DFT results

SrO₄ (No. 15) was studied in r²SCAN, where its formation energy equals -1.09 eV atom⁻¹.

Within HISS, ordered Ba₂Sn₀.₅Si₀.₅Se₄ (No. 6) (with the lattice vectors of Ba₄SnSiS₈) is found to have a theoretical minimum direct band gap of 2.662 eV.

La₄O (No. 221) (-0.8% (110) biaxial strain) was studied in PET-OMat-S (machine-learned potential), where its frequency of the lowest Γ-point optical mode (negative values denote imaginary frequencies) equals 71.69 1/cm.

Pd₂In₂Sn (No. 164) was studied in r²SCAN, where its basal-plane ρ_e-ph at 300 K equals 10.13 μΩ·cm, its phonon contribution to the c-axis resistivity at 300 K equals 23.94 μΩ·cm, its electron-phonon coupling strength λ equals 0.282 and its 300 K electron mean free path equals 14.89 nm.

LaPtGe₂Si (No. 107) was studied in r2SCAN+rVV10, where its c-axis resistivity scaling figure of merit (ρ_0λ) equals 40.10 10⁻¹⁶ Ω m².

Within rev-vdW-DF2, YAuOSe (No. 67) is found to have a theoretical band gap E_g of 0.58 eV.

Within r²SCAN, GaB₄P₄Sb (No. 82) is found to have an effective mass of electrons of 0.31 m₀.

δ-AuSn was studied in MS2, where its DOS near E_F (about ±0.2 eV) equals 0.325 states/eV per atom and its average Fermi velocity equals 11.62 10⁵ m/s.

MgHg6Te7 (R3m) (+1.6% uniaxial strain along [0001], other dimensions held) was studied in GGA-PBEsol, where its frequency of the lowest Γ-point optical mode (negative values denote imaginary frequencies) equals 13.16 1/cm.

SrAuAs (P63/mmc) was studied in r²SCAN, where its formation energy equals -1.06 eV atom⁻¹.

Within GGA-PBEsol, NiAlGe (F-43m) (at 12 GPa) (remark: without LO-TO splitting) is found to have a highest-frequency Γ mode without LO–TO splitting of 337 1/cm.

VRuAgZn (No. 216) (with the lattice vectors of VRuRhZn) was studied in HSEsol, where its theoretical band gap E_g equals 0.00 eV.